Mg4SiGeO8 [P3m1] / r2SCAN / formation energy -2.8 eV per atom
Cs<sub>2</sub>NaNbSe<sub>4</sub> [I-42m] / MS1 / formation energy -1.1 eV per atom
In3Ga4PAs6 [Cm] / PET-OMat-S (machine-learned potential) / formation energy -0.3 eV per atom
AuInSb<sub>2</sub> [P4mm] / r2SCAN / formation energy 0.2 eV per atom
In6P3SbAs2 [Cm] / r2SCAN+D3(BJ)-ATM / formation energy -0.3 eV per atom
LaRh<sub>2</sub>B<sub>2</sub>C [I4/mmm] / r2SCAN-L / formation energy -0.6 eV per atom
CaLuNi<sub>2</sub>As<sub>2</sub> [P-3m1] / HSE06 (remark: doubtful: it includes the strain energy of another functional's geometry) / formation energy -1.0 eV per atom
HfZrCdAg [P4mm] / r2SCAN+SOC / formation energy -0.1 eV per atom
AgAs2Ba2Cu [P-6m2] / SevenNet-0 (machine-learned potential) / formation energy -0.8 eV per atom
GaAlO3 [R3c] / LDA (remark: doubtful: it includes the strain energy of another functional's geometry) / formation energy -2.9 eV per atom
Rb<sub>2</sub>MgI<sub>4</sub> [I4/mmm] / PBEsol / formation energy -1.5 eV per atom
Rh4IrAl5 [P4/mmm] / PET-OMat-S (machine-learned potential) / formation energy -1.1 eV per atom
Li<sub>3</sub>Ta<sub>2</sub>BiO<sub>9</sub> [P-3m1] / SCAN+rVV10 / formation energy -2.2 eV per atom
Ga4AlN4Sb [Imm2] / HSE06 / formation energy -0.3 eV per atom
HfSnO<sub>4</sub> [Cmmm] / r2SCAN / formation energy -2.9 eV per atom
Zn<sub>2</sub>PBr [I-42d] / optPBE-vdW / formation energy -0.6 eV per atom